tetragonal ordered Ti0.8Zr0.2 (I4/m) by SevenNet-l3i5 (machine-learned potential) (remark: doubtful: it relaxed to a cell whose proportions differ from the given one's by over 8%; without LO-TO splitting) => ω_max(Γ) 184 1/cm
monoclinic PdCu2 (C2/m), at 2 GPa by PBEsol (remark: without LO-TO splitting) => ω_max(Γ) 257 1/cm
rhombohedral ordered GaAs0.25Sb0.75 (R3m) by r2SCAN (remark: without LO-TO splitting) => ω_max(Γ) 251 1/cm
Ga5P2AsSb2 (I-4m2) by r2SCAN (remark: without LO-TO splitting) => ω_max(Γ) 348 1/cm